DFT results

According to DFT-PBE, monoclinic O6 Si2 Ti1 in C2 ((001)-plane biaxial strain: -2%) (remark: doubtful) has an effective mass of electrons of 6.35 mₑ.
At the GW (G0W0@PBE) level, ScGa2AlN4 in P3m1 (at 8 GPa) shows a theoretical lowest direct band-gap energy E$_{dir}$ of 3.766 eV.
According to DFT-PBE, rhombohedral Mo3 Nb1 in R$\bar{3}$m has an average volume per atom of 16 Å³ per atom.
At the DFT (LDA) level, GeSiO4 in Pc (-1.5% biaxial strain in the (001) plane) shows a unit cell dimension a of 4.901 Å, a b of 4.958 Å, a c of 8.506 Å, a ρ of 3.236 g/cm3, an average nearest-neighbor distance ⟨d$_{NN}$⟩ of 1.640 Å and a minimum distance from Si to its nearest neighbors of 1.619 Å.